Q: What does harmonic transition-state theory on rev-vdW-DF2 give for *CF2O → *CFO + *F over Ir(111) (remark: this method missed its lab check on barriers)?
A: The decadic logarithm of the forward rate coefficient in s⁻¹ at 200 °C is 11.8, the decadic logarithm of the forward rate coefficient in s⁻¹ at 300 °C is 12.0, the decadic logarithm of the forward rate coefficient in s⁻¹ at 400 °C is 12.0, the log10(k_rev/s⁻¹) at 300 °C, per site at unit coverages is 6.0 and the log10 of the reaction probability per incident gas molecule at 300 °C is -1.6.

Q: What does harmonic transition-state theory on r2SCAN+rVV10//rev-vdW-DF2 give for the conversion of Ta(CH3CH(CH2)CH3)Cl4* + H* to TaCl4* + CH3CH(CH3)CH3* over the Al-terminated (110) surface of Al3Ta (remark: the same calculation in rev-vdW-DF2 missed its lab check on barriers; a lower minimum lies just before the saddle)?
A: The log10 k_fwd (s⁻¹ per site, unit coverages) at 200 °C is 10.4, the log10 k_fwd (s⁻¹ per site, unit coverages) at 300 °C is 10.8 and the log10 k_fwd (s⁻¹ per site, unit coverages) at 400 °C is 11.1.

Q: What does harmonic transition-state theory on rev-vdW-DF2 give for the reaction Ti(N(CH3)2)Cl2* → Ti(N(CH3)2)Cl* + Cl* on Si-terminated C54-TiSi2(111) (remark: this method missed its lab check on barriers)?
A: The decadic logarithm of the forward rate coefficient in s⁻¹ at 200 °C is 7.6, the decadic logarithm of the forward rate coefficient in s⁻¹ at 300 °C is 8.4, the decadic logarithm of the forward rate coefficient in s⁻¹ at 400 °C is 9.0 and the log10(k_rev/s⁻¹) at 300 °C, per site at unit coverages is 10.8.

Q: What does harmonic transition-state theory on optB88-vdW//rev-vdW-DF2 give for decomposition of surface-bound CH2C(CH)CH to CH2C(C)CH* and H* on Ru/Si-terminated CsCl-type RuSi (110) (remark: the same calculation in rev-vdW-DF2 missed its lab check on barriers)?
A: The decadic logarithm of the forward rate coefficient in s⁻¹ at 200 °C is 7.4, the decadic logarithm of the forward rate coefficient in s⁻¹ at 300 °C is 8.4, the decadic logarithm of the forward rate coefficient in s⁻¹ at 400 °C is 9.1 and the log10(k_rev/s⁻¹) at 300 °C, per site at unit coverages is 10.5.